Computed values

Q: What does RS-DDH give for a substitutional Ti impurity at the Bi site (TiBi) (site 1 of 2) in orthorhombic Sr$_{2}$Bi$_{2}$O$_{7}$ (strontium bismuth oxide) in Imma (1 out of 8)?
A: The calculated largest energy gap near the Fermi level is 2.452 eV, the calculated electronic gap between occupied and empty levels is 2.452 eV, the net spin magnetic moment per cell is 1 μB and the maximum local spin moment is 0.811 μB.

Task: estimate the PET-MAD-S 1.6 (machine-learned potential) result for BaSrB2F10 in Imm2.
Answer: volume per atom 13 A^3/atom

Q: What does r2SCAN give for Pd substituting for Au (site 2 of 2) in Ca5Au4In in P4/mmm (1 in 16)?
A: The a-axis length is 3.606 Å, the unit-cell edge length c is 18.70 Å, the mean distance between the dopant and its 8 nearest neighbours is 3.098 Å and the relative variation of the volume per atom is -0.424 %.

Task: estimate the r2SCAN result for a neutral interstitial H atom ($\mathrm{H_{i}}$) in orthorhombic VNbO$_{4}$ (vanadium niobium oxide) in Pmma (simulation box of 24 atoms).
Answer: DOS near E$_{F}$ (about ±0.4 eV) 0.267 states/eV per atom, near-E$_{F}$ spin polarization 62.16 %, net spin magnetic moment per cell 6.149 μB and maximum local spin moment 1.203 μB

Task: estimate the HSE06 result for a neutral Sc vacancy in LaScNi2Ga2 in P-3m1 (24-atom cell, from the pure elements) (remark: doubtful: it includes the strain energy of another functional's geometry).
Answer: formation energy E$_{f}$ 2.8 eV

Q: What does r2SCAN give for V6AsP in Pm-3?
A: The volume per atom is 13 A^3/atom.

Q: What does HSE06 give for the (100) face of orthorhombic CsNa$_{2}$H$_{3}$ (cesium sodium hydride) in Immm (film 8.2 angstroms in thickness)?
A: The ionization potential (IP) is 4.5 eV.

Task: estimate the MS-PBEl result for C15 ZrMo2 in Fd-3m.
Answer: DOS near E$_{F}$ (about ±0.4 eV) 0.610 states/eV per atom

Task: estimate the r2SCAN+D3(BJ) result for a sheet of Ga2SeS in R3m (3 layers).
Answer: cleaving energy 0.3 J m⁻²

Task: estimate the HSE06 result for the (100) face of orthorhombic Hg$_{2}$Zn$_{3}$S$_{5}$ (mercury zinc sulfide) in Imm2 (film 5.9 angstroms in thickness).
Answer: calculated energy gap 2.6 eV

Q: What does LDA give for tetragonal intermetallic MnFeCo$_{6}$Ga$_{4}$ in I4/mmm?
A: The magnetization M is 0.8 Bohr magnetons per atom.

Task: estimate the LDA result for Hf3Ta3Zr2V in R3.
Answer: reflectance (589 nm) 58.52 %, real refractive index (589 nm) 2.509, extinction coefficient k at 589 nm 3.447, real refractive index (193 nm) 1.113 and extinction coefficient k at 193 nm 2.574

Task: estimate the BEEF-vdW result for a neutral vacant Si site (VSi) in hexagonal Hf$_{3}$C$_{2}$Si in P6$_{3}$/mmc (36-site supercell, all Δμ = 0 relative to the elemental phases) (remark: doubtful: it includes the strain energy of another functional's geometry).
Answer: formation energy E$_{f}$ 2.1 eV

Task: estimate the r2SCAN result for a neutral vacant Ti site (VTi) in cubic intermetallic Ti$_{6}$PtAu in Pm$\bar{3}$ (simulation box of 32 atoms).
Answer: mean radial shift ⟨Δr⟩ of the defect's first neighbours (negative if inward) -0.021 Å and displacement d$_{max}$ of the most displaced host atom 0.379 Å

Q: What does HSE06 give for monoclinic intermetallic In$_{6}$GaSn$_{2}$ (001) in C2/m (film 10.1 angstroms in thickness)?
A: The calculated energy gap is 0.0 eV.

Q: What does PET-OMAD-S (machine-learned potential) give for TaMoGe2Si2 in Amm2?
A: The volume per atom is 15 A^3/atom.

Task: estimate the sX-LDA result for a 2D slab of monoclinic TeS$_{2}$ in C2 (number of layers: 4).
Answer: CBM depth below vacuum 4.1 eV

Task: estimate the TASK result for a 2D slab of rhombohedral Th$_{2}$S$_{2}$SeH$_{2}$ in R$\bar{3}$m (1L nanosheet).
Answer: ionization potential (IP) 7.7 eV

Task: estimate the HSE06 result for a substitutional Ge impurity at the B site (GeB) in orthorhombic Ba$_{4}$B$_{2}$N$_{4}$O in Cmce (1 out of 8).
Answer: ΔE$_{sub}$ 4.4 eV

Task: estimate the PBEsol result for the (11$\bar{2}$0) face of rhombohedral NbV$_{2}$C$_{2}$ (niobium vanadium carbide) in R$\bar{3}$m (film 7.5 angstroms in thickness).
Answer: vacuum work function 3.7 eV

Q: What does r2SCAN give for a neutral Al-on-Ga antisite in In2GaAlN4 in P-42m (32-atom cell)?
A: The mean radial shift ⟨Δr⟩ of the defect's first neighbours (negative if inward) is -0.053 Å and the displacement d$_{max}$ of the most displaced host atom is 0.053 Å.

Q: What does r2SCAN give for a neutral Al vacancy (site 5 of 5) in In3Al5P6Sb2 in Cm (48-atom cell)?
A: The DOS near E$_{F}$ (about ±0.4 eV) is 0.187 states/eV per atom.

Task: estimate the r2SCAN result for a neutral Pd vacancy (site 3 of 4) in Pd9Ag2Sn in P4/mmm (24-atom cell, from the pure elements).
Answer: formation energy E$_{f}$ 1.2 eV

Q: What does HSE06 give for trigonal intermetallic YGa$_{3}$Al$_{2}$ (10$\bar{1}$0) in P$\bar{3}$m1 (film 15.7 angstroms in thickness)?
A: The vacuum work function is 4.1 eV.